Computed values

CH3O on CO-precovered Rh(111) (6.0 CO/nm²), surface cell area 1.01 nm²; rev-vdW-DF2; shortest bond from adsorbate O to surface Rh: 2.10 Å; C-H bond length within the adsorbate: 1.10 Å; C-O bond length within the adsorbate: 1.45 Å
InGaZnO4 (amorphous, quench rate = 270 K/ps), O atom (bonded to 1 In and 2 Zn; 3.23 Å from the defect) at interstitial H (charge +1; as a hydroxyl; nearest metals In at 2.4 Å, In at 2.6 Å, Zn at 2.8 Å, Zn at 2.8 Å and Ga at 2.8 Å); LAK on r2SCAN geometries (remark: such values missed their lab check; a learned potential made the glass); quadrupole coupling C_Q of ¹⁷O: 4.91 MHz
alpha-quartz silica [#154], C(O)–C(Si) complex, charge 0, C1 symmetry, local vibrational mode: the 2nd highest of 3; PBEsol at r2SCAN's lattice (remark: its lab check passed, but had no case like this); harmonic wavenumber: 1330 cm-1
a-InZnO (In:Zn = 1:3), In atom (with a share of the trapped electrons; neighbours O at 2.17, 2.22, 2.24 and 2.52 Å; nearest metal Zn at 2.82 Å; 1.39 Å from the defect) at an O vacancy (charge 0; the missing O was bonded to 2 In and 2 Zn; nearest metals In at 1.4 Å, Zn at 2.1 Å, In at 2.7 Å, Zn at 3.2 Å and Zn at 3.3 Å); HSE06 ΔSCF on r2SCAN geometries (remark: not checked against measurements; a learned potential made the glass; includes a lasting rearrangement of the glass); core-level In 3d binding-energy shift (relative to its element's mean in the defect-free film): -0.30 eV
clean NiAl(110) slab, C atom (in a molecule with no bond to the surface; bonded to H, 2 C and Ru; one of 8 alike) of intact adsorbed Ru(EtCp)2, adsorption density 1.08 nm⁻²; r2SCAN ΔSCF on r2SCAN+rVV10 geometries (remark: not checked against measurements); initial-state part of the C 1s shift (relative to C bonded to H, 2 C and Ru in gaseous Ru(EtCp)2, 1.43, 1.43 and 2.18 Å from its heavy neighbours, after adding the adsorbate-free surface's work function): 0.54 eV
CH3F on Ru(0001) with every fcc hollow filled by H, undissociated, 0.99 molecules/nm²; r2SCAN+rVV10; net Bader charge on the adsorbate: -0.02 e; work function change on adsorption: -0.30 eV
hydroxylated m-ZrO2 (-111) surface, bridging OH density 4.5 nm⁻², following replacement of 4.5 OH nm⁻² by Br, 1.33 nm² surface cell; r2SCAN+rVV10; highest occupied level of the slab (relative to vacuum): -7.16 eV; lowest unoccupied level of the slab (relative to vacuum): -3.79 eV
the Σ3 (33-1)/(1 1 13)[1-10] asymmetric tilt grain boundary in diamond-cubic Si; DFT-r2SCAN (remark: not checked against measurements); work of separation to the crystal's plain, relaxed faces: 2.80 J/m²; work of cleaving the perfect crystal on the boundary's planes: 3.61 J/m²
initially bare wurtzite ZnO(10-10), after replacing 0.7 O per nm² by 2 Br each, reaction O(surface) + 2 HBr(g) → 2 Br(surface) + H2O(g), 1.34 nm² cell; r2SCAN+rVV10 (remark: not checked against measurements); mean reaction energy (from zero up to this coverage): -2.79 eV
bare W(110) surface, N atom (in C8H23HfN4; bonded to 2 C and Hf) of reacted Hf(NMe2)4 (split into C8H23HfN4 (on W) and H (on W)), adsorption density 0.88 nm⁻²; r2SCAN on r2SCAN+rVV10 geometries (remark: other products may be lower); Bader charge of N (ground state): -1.29 e
amorphous In-Ga-Zn oxide (In:Ga:Zn = 5:1:6), O atom (bonded to 1 In and 2 Zn; to 2 In and 2 Zn without the defect; 2.96 Å from the defect) at an O vacancy (charge +2; the missing O was bonded to 1 In, 1 Ga and 1 Zn; nearest metals Zn at 2.4 Å, Ga at 2.7 Å, In at 2.8 Å, Zn at 3.2 Å and Zn at 3.3 Å); HSE06 on r2SCAN geometries (remark: such values missed their lab check; a learned potential made the glass); quadrupole coupling C_Q of ¹⁷O: 3.79 MHz
a shorted capacitor of monoclinic (P21/c) Hf0.5Zr0.5O2 (001) between W(110) electrodes, 8 cation planes thick, ordered alloy, clamped to the polar phase's lattice, twofold axis a along the polar phase's long axis, bcc W strained to fit the film, abrupt single-domain model; PBEsol with a finer k-mesh on r2SCAN+rVV10 geometries (remark: the same calculation in HSE06 missed its lab check); electron barrier (mean of both interfaces): 0.85 eV; hole barrier (mean of both interfaces): 2.92 eV
gaseous Rh(acac)(C2H4)2, acac: acetylacetonato; PBE0-D3(BJ); dipole moment: 1.60 D; HOMO energy: -5.96 eV; calculated HOMO-LUMO gap: 4.79 eV; zero-point energy: 585.3 kJ/mol; standard entropy at 298 K: 488 J/(mol K); harmonic wavenumber of the strongest infrared band: 1644 cm-1
reaction Ti(CH3NCH2)(N(CH3)2)3* → Ti(N(CH3)2)3* + CH3NCH2* on Si-terminated C49-TiSi2(021) (axes a < c < b); r2SCAN+rVV10//rev-vdW-DF2 (remark: the same calculation in rev-vdW-DF2 missed its lab check; the saddle has no imaginary mode on a rigid slab; the barrier may be too low, as DFT didn't follow the whole path); activation barrier from the adsorbed reactant: 1.35 eV
HfO2 in the polar orthorhombic Pca2_1 phase, (111) film, biaxial strain ε = 0%, uniform switching, oxygen passing through the cation planes via the Pbcm structure; r2SCAN+rVV10 (remark: this method missed its lab check; real films switch at far lower fields); intrinsic coercive field from the path's steepest slope (forward): 17.7 MV/cm; intrinsic coercive field from the path's steepest slope (backward): 17.7 MV/cm
gas-phase dissociative electron attachment e⁻ + NHtBu → NtBu⁻ + H, parent molecule: tert-butylaminyl radical; ωB97M-V//ωB97X-D3(BJ) (remark: not checked against measurements); thermochemical threshold energy at 0 K: 3.36 eV
adsorbed SiHF2 on Mo(110); rev-vdW-DF2; shortest bond from adsorbate Si to surface Mo: 2.51 Å; shortest bond from adsorbate H to surface Mo: 1.87 Å; shortest bond from adsorbate F to surface Mo: 2.52 Å; longest F-Si bond length within the adsorbate: 1.67 Å; Si-H bond length within the adsorbate: 1.68 Å
P21/c HfO2 co-doped with 12.5% La on the cation sublattice and 6.25% F on the anion sublattice, fully relaxed Hf28La4O60F4 supercell, one special quasi-random structure; DFT-PBEsol (remark: not checked against measurements); shortest edge of the pseudocubic cell: 5.210 Å; middle edge of the pseudocubic cell: 5.213 Å; longest edge of the pseudocubic cell: 5.365 Å
Ag in place of one Cu atom 3.6 Å below the Cu(100) surface; rev-vdW-DF2; height of Ag above the clean surface's top atoms: -3.51 Å; displacement of Ag from the lattice site: 0.04 Å; distance from Ag to the nearest Cu: 2.59 Å; Bader charge of Ag: -0.18 e; largest displacement of a host atom: 0.11 Å
4H-silicon carbide [#186], Pt(i) defect, μ_tot(q = 0) = 0 μB, μ_tot(q = -1) = 1 μB; DD-r2SCAN (remark: from an extrapolated curve; such barriers missed their lab check, and real ones can be far lower); classical capture barrier from the configuration-coordinate curves (electron capture at charge 0): 0.01 eV; Marcus capture barrier (electron capture at charge 0): 0.01 eV; Marcus capture barrier (hole capture at charge -1): 1.49 eV
the gas-phase reaction Rh(iPr-amd)(C2H4)2 → Rh(C2H4)2 + iPr-amd, iPr-amd: N,N'-diisopropylacetamidinato; a collision-limit estimate on CCSD(T)//PBE0-D3(BJ) (remark: not checked against measurements); log10 of an upper bound on the high-pressure rate constant in s⁻¹ (200 °C): -16.7; log10 of an upper bound on the high-pressure rate constant in s⁻¹ (300 °C): -10.1; log10 of an upper bound on the high-pressure rate constant in s⁻¹ (400 °C): -5.5
gas-phase dissociative electron attachment e⁻ + WF5(NHtBu) → WF5⁻ + NHtBu; PBE0-D3(BJ)//ωB97X-D3(BJ) (remark: not checked against measurements); thermochemical threshold energy at 0 K: 0.98 eV
amorphous In-Ga-Zn oxide (In:Ga:Zn = 1:3:6), O atom (bonded to 2 In, 1 Ga and 1 Zn; 2.98 Å from the defect) at an O vacancy (charge 0; the missing O was bonded to 1 In, 2 Ga and 1 Zn; nearest metals Ga at 1.7 Å, Ga at 1.7 Å, Zn at 1.8 Å, In at 2.7 Å and Ga at 3.2 Å); LAK on r2SCAN geometries (remark: such values missed their lab check; a learned potential made the glass; the sign means little, as η is near 1); quadrupole coupling C_Q of ¹⁷O: -2.31 MHz
aqueous reaction Si(OH)2(CH3)(OSi(OH)3) + H3PO4 → Si(OH)2(CH3)(OP(O)(OH)2) + Si(OH)4, 1 mol dm⁻³ in pure water, undissociated forms, no explicit solvent; r2SCAN-D4/SMD//B3LYP-D4 (remark: checked against only a few measurements); Gibbs energy of reaction at 25 °C: 5.0 kJ/mol
the aqueous equilibrium H2P2O7²⁻ ⇌ HP2O7³⁻ + H⁺, ligand, in any protonation state: pyrophosphate; PBE0-D3(BJ)/SMD//B3LYP-D4 with 12 explicit outer waters (remark: the method's mean absolute error on like measurements is 1.6 log units); pKa at 25 °C: 5.9
cluster of 5 In atoms on the bare TiN(100) surface, minimum-energy surface-parallel geometry; r2SCAN+rVV10; shortest In-In distance within the cluster: 3.06 Å; shortest distance to a surface N atom: 2.36 Å; net Bader charge on the cluster: 0.14 e; net Hirshfeld spin moment on the cluster: 0.0 μB; adhesion energy against the free cluster frozen in this shape (positive if bound): 6.20 eV
solid Sn(C6H10NS2)2(C4H9)2 (C6H10NS2 has SMILES S=C([S-])N1CCCCC1, C4H9 has SMILES [CH2-]CCC), molecular crystal, space group C2/c, 2 formula units per primitive cell; r2SCAN-D4//rev-vdW-DF2 (remark: the same calculation in rev-vdW-DF2 missed its lab check on differences between like compounds); static sublimation energy (no vibrations): 165.0 kJ/mol; sublimation enthalpy at 298 K (estimated as the static energy minus 2RT): 160.1 kJ/mol; D4 dispersion part of the static sublimation energy: 100.8 kJ/mol
freestanding (10-10)-oriented film of wurtzite GaN (P63mc, 5 cation layers thick), unpassivated; r2SCAN+rVV10 (remark: not checked against measurements; the k-mesh can miss a band edge); electron affinity (from the bulk band edge, mean of both faces): 3.78 eV
wurtzite AlN with In on 8.33% of the cation sites, (0001) film at +3% biaxial strain, one quasi-random Al44In4N48 cell; DFT-r2SCAN (remark: the same calculation in HSE06 missed its lab check); calculated band gap (counting any defect levels): 3.53 eV
the aqueous equilibrium [Sc(NH3)(H2O)7]³⁺ ⇌ [Sc(NH3)(OH)(H2O)4]²⁺ + 2 H2O + H⁺; ωB97M-V/SMD//B3LYP-D4 with no outer waters and a literature proton hydration energy (remark: this method missed its lab check; the method's mean absolute error on like measurements is 4.1 log units); pKa at 25 °C: -4.0; standard Gibbs energy of reaction at 25 °C: -22.8 kJ/mol
Si substituting for W at the (114)[1-10] symmetric tilt grain boundary in C11b WSi2, one antisite atom per 0.82 nm²; RPBE (remark: not checked against measurements; the antisite atom relaxes over 1 Å off that site); segregation energy from a substitutional site in bulk WSi2 (negative if bound) (most stable site): -2.56 eV
polar orthorhombic HfO2 (space group 29) with cation-site Al at 18.8% and compensating O vacancies on 4.69% of the O sublattice, fully relaxed Hf26Al6O61 supercell, one special quasi-random structure; r2SCAN+rVV10 (remark: the polar phase is strongly distorted); effective coordination number of Al: 4.7; mean bond length of Al: 1.876 Å; effective coordination number of Hf: 6.3; mean bond length of Hf: 2.107 Å; effective coordination number of O: 3.0; mean bond length of O: 2.054 Å